crystal	space group	case	method	remark	result
amorphous SiO2 with 4.1 OH per nm²	-	reaction O-H* + AlMe2(OiPr) → O-AlMe(OiPr)* + CH4 (AlMe2(OiPr) = isopropoxodimethylaluminium), 1.45 nm² cell	HSE06-D3(BJ)//r2SCAN+rVV10	not checked against measurements; one patch of a glass that a learned potential made; the slab has a lower form	reaction energy from the separated reactants to the separated products -3.09 eV
amorphous Al2O3 with 7.2 OH per nm²	-	reaction O-H* + MoCl5 → O-MoCl4* + HCl at a full inhibitor layer of hexafluoroacetylacetone (enol) (bound by Hhfac + OH* → C5HO2F6* + H2O; 2.7 per nm²), 1.11 nm² cell, gas at 10 Pa	transition-state theory on HSE06-D3(BJ)//r2SCAN+rVV10	not checked against measurements; one patch of a glass that a learned potential made; the slab has a lower form; with estimated vibrations	Arrhenius activation energy at 400 °C, relative to the adsorbed state 2.39 eV; log10 of the forward rate constant from the adsorbed state (s⁻¹) at 400 °C -7.6; lg(k_rev/s⁻¹), T = 400 °C 9.3; base-10 logarithm of the reactive sticking coefficient, 400 °C -21.8
an O vacancy in amorphous In-Ga oxide (In:Ga = 1:1)	-	180-atom sample no. 1, Fermi level at the conduction band minimum, against ½O2	HISS	a learned potential made the glass; not checked against measurements; the highest saddle's energy is only estimated	E_f + E_m (lowest formation energy, long-range migration barrier), q = +2 4.05 eV
gas-phase reaction AlHMe2 + NH3 → AlHMe(NH2) + CH4	-	-	PBE0-D3(BJ)	not checked against measurements; the barrier from the reactants' complex may be much higher	one-step enthalpic barrier at 298 K, measured from the isolated reactants 3.0 kJ/mol; activation entropy at 298 K and 1 bar for a single step, relative to separated reactants -153 J/(mol K)
diamond (carbon)	-	substitutional vanadium dopant, defect charge +1, V in a relaxed off-site position, scattering by free carriers excluded, 1e20 defects per cm³	r2SCAN + T-matrix and Boltzmann transport	this method missed its lab check on dopants that give free carriers	phonon thermal conductivity at 200 K 1080 W/(m K); phonon thermal conductivity at 400 K 453 W/(m K); phonon thermal conductivity at 600 K 379 W/(m K)
the second intermediate in the aqueous cleavage of the Si-N bond of SiF3-N(SiH3)2 (a cluster model of silicon nitride) by HF2⁻ with NH4⁺	-	3 further explicit waters, etchant at 1 mol/L, its parts already together, associative path; at this point: adduct	ωB97M-V/SMD//B3LYP-D4	-	bond order (Wiberg) of the Si–N linkage to the departing fragment 0.60; intrinsic atomic orbital partial charge on the central silicon atom 1.94 e; leaving-nitrogen IAO charge -1.33 e
bare W(110) versus amorphous SiO2 with 4.1 OH per nm²	-	initial uptake of (cyclopentadienyl)tris(dimethylamido)hafnium after the inhibitor trimethoxy(phenyl)silane (100 Pa; a full layer wherever it stays), precursor at 10 Pa	transition-state theory on optB88-vdW//r2SCAN+rVV10 (no better than guessing on published processes)	r2SCAN+rVV10 missed its lab check on sticking probabilities; first steps on ideal surfaces, not a film's selectivity; one patch of a glass that a learned potential made; the slab has a lower form; this approach missed its lab check on selectivity; uptake on W(110) is rough	log10 of the ratio of the uptake rate on W(110) to that on SiO2 at 250 °C 5.8; log10 of the ratio of the uptake rate on W(110) to that on SiO2 at 350 °C 4.8
Si(100)-(2×1) surface with every surface dimer terminated by one F per atom	-	etch step (*Si)2(*SiF)GeF + F2(g) → (*Si)(*SiF)GeF2 + *SiF (F2 breaking the Ge-Si back bond; Ge in place of the reacting Si atom), cell area 1.18 nm²	rev-vdW-DF2//r2SCAN+rVV10	not checked against measurements	ΔE_rxn (separated reactants → product) -6.04 eV
wurtzite AlN with Lu on 16.7% of the cation sites	-	(0001) film at -3% biaxial strain, one quasi-random Al40Lu8N48 cell	HSE06 on r2SCAN+rVV10 geometries	this method missed its lab check	calculated band-gap energy (counting any defect levels) 5.07 eV
ordered InAs0.25P0.75	P-43m	molybdenum interstitial (Mo_{i}), ordered phase of the alloy, optimal growth conditions for incorporation, Mo chemical potential -0.74 eV relative to its elemental reference	r2SCAN+rVV10 with HSE06 band edges	a lower state may be missing; not checked against measurements	ΔE_f(q = +2) with the Fermi energy at the VBM 3.12 eV; ΔE_f(q = +1) with the Fermi energy at the VBM 3.87 eV; ΔE_f(q = 0) with the Fermi energy at the VBM 4.84 eV; ΔE_f(q = -1) with the Fermi energy at the VBM 6.71 eV; formation energy with the Fermi level at midgap 4.26 eV
ordered Ga0.125Al0.875N	Cm	chlorine interstitial (Cl_{i}), ordered phase of the alloy, optimal growth conditions for incorporation, Cl chemical potential -1.69 eV relative to its elemental reference	r2SCAN with HSE06 band edges	a lower state may be missing; not checked against measurements	ΔE_f(q = +1) with the Fermi energy at the VBM 5.83 eV; ΔE_f(q = -1) with the Fermi energy at the VBM 12.41 eV; formation energy with the Fermi level at midgap 8.44 eV
w-AlN:Sc with Sc at 4.17% of cation sites	-	zero stress, one Al46Sc2N48 SQS supercell, best unconstrained minimum-energy path found for switching 48 f.u.	DFT (LDA)	not checked against measurements	switching barrier E_b 88.9 meV per formula unit
5-layer stack of MoS2 in AbA BcB CaC AcA CbC stacking	-	stacking notation starts at the bottom, capitals mark anions	optB86b-vdW	not checked against measurements	change in average atomic-site electrostatic potential from layer 1 to layer 2 (numbered from the bottom up) -50.3 mV; change in average atomic-site electrostatic potential from layer 2 to layer 3 (numbered from the bottom up) -59.5 mV; change in average atomic-site electrostatic potential from layer 3 to layer 4 (numbered from the bottom up) -1.4 mV; change in average atomic-site electrostatic potential from layer 4 to layer 5 (numbered from the bottom up) -65.2 mV
reaction 1/2 [RuCl2(CO)3]2(g) → Ru(s) + Cl2(g) + 3 CO(g)	-	-	RPBE//rev-vdW-DF2	this method missed its lab check, putting depositions too far uphill	ΔE_rxn (electronic) 4.45 eV; ΔG_rxn (200 °C, each gas at 1 bar) 1.81 eV; ΔG_rxn (300 °C, each gas at 1 bar) 1.31 eV; ΔG_rxn (400 °C, each gas at 1 bar) 0.82 eV
Hf0.5Zr0.5O2:La (Pca2₁, 6.25% cation-site substitution, 1.56% of O sites vacant for charge balance)	-	single-domain (001) epitaxial film at -3% in-plane biaxial strain, single Hf15Zr15La2O63 SQS, 1 ∥ long axis, 3 ∥ polarization defined relative to the fluorite phase	DFT-r2SCAN	not checked against measurements; functionals disagree widely	piezoelectric modulus d33,f of a laterally clamped film along the surface normal -0.59 pm/V
freestanding HfO2 membrane with (001) faces and 8 cation layers, derived from the monoclinic P21/c polymorph	-	2 H2O adsorbed on each surface per 26 Å² cell	HSE06 on r2SCAN+rVV10 geometries	the same calculation in r2SCAN+rVV10 missed its lab check	specific surface energy (mean of both faces, relative to the crystal and free H2O at 0 K) 0.03 J m⁻²; mean H2O uptake energy per molecule, relative to the adsorbate-free film (negative if downhill) -1.306 eV
reaction TiCl4(g) + 7/3 Al(CH3)3(g) + 7/2 H2(g) → TiAl(s) + 4/3 AlCl3(g) + 7 CH4(g)	-	-	CCSD(T) with measured sublimation enthalpies and rev-vdW-DF2's formation energy of the solid	-	heat of reaction at 298 K (ΔH) -4.89 eV
amorphous In-Ga-Zn oxide (In:Ga:Zn = 2:1:2)	-	Ga atom (bonded to 4 O; 3.43 Å from the defect) at an O vacancy holding one H (charge +1; as H on metal; the missing O was bonded to 3 In and 1 Ga; nearest metals Ga at 1.8 Å, In at 2.4 Å, In at 2.5 Å, In at 2.5 Å and Ga at 3.6 Å)	HSE06 on r2SCAN geometries	such values missed their lab check; a learned potential made the glass	C_Q(⁷¹Ga) 25.6 MHz
SrPdGa3	Cmcm	r2SCAN structure, axes c < a < b	DFT-r2SCAN	-	Sharvin conductance per unit area through the (111) plane 0.369 ×10¹⁵ S/m²
3-atom silver nucleus on the clean MgO(100) surface	-	minimum-energy configuration found, non-reacted with the surface	DFT-PBEsol	the same calculation in r2SCAN+rVV10 missed its lab check	energy per atom to break the cluster up completely into isolated adatoms on the surface 0.86 eV; detachment energy of one atom to an isolated adatom 0.90 eV; energy per atom relative to the bulk metal 1.60 eV; cohesive energy per atom of the adsorbed cluster, including its bonding to the surface, vs. free atoms (positive = bound) 1.49 eV
Ge-doped tetragonal ZrO2 (P42/nmc) with 6.25% of the cation sites substituted	-	ε_xx = ε_yy = +3% referred to the polar phase's (001) plane, this phase's own lowest-energy orientation, one SQS realization, Zr30Ge2O64	r2SCAN+rVV10	the tetragonal cell is distorted, and is tetragonal only on average	effective number of nearest neighbors of Ge 4.9; average bond length of Ge 1.873 Å; effective number of nearest neighbors of Zr 6.2; average bond length of Zr 2.131 Å; effective number of nearest neighbors of O 3.0; average bond length of O 2.108 Å
low-density amorphous InGaZnO4 (5.24 g/cm³)	-	O atom (bonded to 1 In and 2 Zn; 2.81 Å from the defect) at an O vacancy (charge 0; the missing O was bonded to 2 Ga and 1 Zn; nearest metals Ga at 1.7 Å, Ga at 1.8 Å, Zn at 1.9 Å, Zn at 2.9 Å and Zn at 3.6 Å)	DFT-r2SCAN	such values missed their lab check; a learned potential made the glass	¹⁷O quadrupolar coupling constant C_Q 4.92 MHz; EFG tensor asymmetry 0.32
Ga vacancy near the interface of Al2O3 on GaN(0001)	-	in GaN, 6.1 Å from interface 1 (GaN (0001), Ga face, against Al2O3), 4 N neighbours	DFT-HSE06	one site in one model; the defect moves or rebonds away from this site; not converged with the cell's size; this method missed its lab check	U_eff (q = +3) 0.73 eV
the gas-phase silylation SiCl4 + SiH4 → SiH3SiCl3 + HCl	-	-	ωB97X-D3(BJ)	-	ΔS_rxn at 298 K and 1 bar 23.3 J/(mol K); zero-point energy correction to the reaction enthalpy -2.7 kJ/mol
copper	Fm-3m	randomly placed Si atoms on Cu sites, 12.0 for every 100 atomic sites of the perfect crystal	DFT-PBEsol	-	density ρ 8.61 g cm⁻³; volumetric strain with respect to the ideal crystal with an equal number of sites (error bar of at least 0.5 percentage points) 1.5 %
N on Si's site near the interface of Al2O3 on Si(001)	-	3.5 Å into the Si from interface 1, the upper (001) face of Si against Al2O3	TASK	one site in one model; shallow levels aren't counted; includes a wider rearrangement of the stack	stable defect charge at E_F − E_V = 0, with E_V that of Si 1 e; q(E_F = E_C), Si -1 e
bare NiSi(010), in the setting Pnma, whose b is the shortest axis	-	Cl atom (in AlCl2; bonded to Al) of reacted AlMeCl2 (split into AlCl2 (on Ni and Si) and CH3 (on Si)), coverage 0.89 per nm²	RPBE ΔSCF on r2SCAN+rVV10 geometries	its lab check passed, but had no case like this; the thin slab distorts; the surface is metastable, as it has a lower form; other products may be lower	Cl 2p3/2 BE (vs. E_F, one-point calibration to experiment) 198.45 eV
gaseous CoCl2(SMe2)⁺	-	cation of: dichloro(dimethyl sulfide)cobalt	ωB97M-V//ωB97X-D3(BJ)	a ground state's spin is unsure	spin degeneracy of the electronic ground state 5
TaN	P-6m2	free-standing 0.72 nm thick (0001) film, 5 atomic layers, both faces Ta-terminated, with 6.7 O atoms/nm² adsorbed in an ordered layer on the top face, 300 K, current along [1-100]	PBEsol on rescaled r2SCAN geometries	not checked against measurements; a slightly lower magnetic state may exist	G_ball/W (ΔE_F = -0.2 eV) 7.58 G₀/nm; G_ball/W (ΔE_F = -0.1 eV) 7.75 G₀/nm; G_ball/W (ΔE_F = +0.1 eV) 6.40 G₀/nm; G_ball/W (ΔE_F = +0.2 eV) 5.38 G₀/nm
bulk ZnF2	P42/mnm	etch reaction ZnF2(s) + HI(g) → ZnFI(g) + HF(g)	RPBE//r2SCAN+rVV10	only r2SCAN+rVV10 has a lab check's verdict	overall reaction energy per atom removed 0.38 eV
Zr-substituted brookite TiO2 (5 Zr replacing Ti per 8 formula units)	-	one SQS supercell, lattice and ions fully relaxed	r2SCAN+rVV10	this method missed its lab check; these methods wrongly put other TiO2 phases below rutile; the brookite cell's phonons weren't tested	E_rel (rutile reference) -17.9 meV per formula unit
L10 PtZn	P4/mmm	(111) single crystal, in-plane transport perpendicular to [1-10], fully diffuse surface scattering (p = 0)	r2SCAN + a Boltzmann size-effect model	not checked against measurements; its bulk resistivity comes from a calculation that missed its lab check	295 K resistivity of a square nanowire, 5 nm × 5 nm cross-section 15.0 uOhm cm; 295 K resistivity of a square nanowire, 10 nm × 10 nm cross-section 9.37 uOhm cm; 295 K resistivity of a square nanowire, 20 nm × 20 nm cross-section 6.29 uOhm cm